Q: What does r2SCAN give for NiHf3Si4 (space group Pm, no. 6) (remark: doubtful)?
A: The conventional unit-cell parameter β is 100.0 °.